Calculated properties

Task: estimate the PET-OMat-S (machine-learned potential) result for a neutral H interstitial in SrLaAg2Ge2 (space group P-3m1) (24-atom cell, from the pure elements).
Answer: defect formation enthalpy ΔH_f -0.16 eV

Q: What does SCAN give for neutral interstitial Nb in TaNbO5 (space group P2/m) (28-atom supercell, elemental reference states) (remark: doubtful: it includes the strain energy of another functional's geometry)?
A: The defect formation enthalpy ΔH_f is 1.10 eV.

Q: What does TM give for a neutral Sb vacancy (site 1 of 3) in Sr2AgCu3Sb4 (space group P-4m2) (30-atom supercell, elemental reference states) (remark: doubtful: it includes the strain energy of another functional's geometry)?
A: The defect formation enthalpy ΔH_f is 1.20 eV.

Q: What does r²SCAN+D3(BJ) give for neutral interstitial Se in HfZr3S4Se4 (space group P1) (24-atom supercell, elemental reference states)?
A: The defect formation enthalpy ΔH_f is 1.69 eV.

Task: estimate the SevenNet-0 (machine-learned potential) result for a neutral Cl interstitial in MnCl4 (space group C2/c) (30-atom cell, Mn-rich) (remark: doubtful: it includes the strain energy of another functional's geometry).
Answer: defect formation enthalpy ΔH_f 1.92 eV

Q: What does LDA give for neutral antisite Sc on the Ag sublattice in La2ScAg (space group P4mm) (32-atom supercell, elemental reference states) (remark: doubtful: it includes the strain energy of another functional's geometry)?
A: The defect formation enthalpy ΔH_f is 0.93 eV.

Task: estimate the AM05 result for neutral antisite Mg on the Ni sublattice in Mg4NiCu2 (space group R-3m) (28-atom supercell, elemental reference states) (remark: doubtful: it includes the strain energy of another functional's geometry).
Answer: defect formation enthalpy ΔH_f 0.57 eV

Q: What does r2SCAN give for neutral antisite Cd on the Hg sublattice in ordered Cd0.6Hg0.4Te (space group Cm) (30-atom supercell, elemental reference states)?
A: The defect formation enthalpy ΔH_f is -0.74 eV.

Task: estimate the r²SCAN+D3(BJ)-ATM result for a neutral S vacancy in LaCu2Bi2S2O4 (space group I4/mmm) (33-atom cell, from the pure elements).
Answer: defect formation enthalpy ΔH_f 1.71 eV

Task: estimate the HSE06 result for a neutral P vacancy in Rb2AsP2 (space group Fmmm) (30-atom supercell, elemental reference states).
Answer: defect formation enthalpy ΔH_f 1.13 eV

Q: What does PBEsol give for neutral antisite P on the In sublattice (site 2 of 4) in In4AlPSb4 (space group R3m) (30-atom supercell, elemental reference states)?
A: The defect formation enthalpy ΔH_f is 2.12 eV.

Q: What does r2SCAN give for a neutral Ge-on-Ga antisite (site 1 of 3) in Sr2ZnGa4Ge3 (space group P-4m2) (40-atom cell, from the pure elements)?
A: The defect formation enthalpy ΔH_f is 0.56 eV.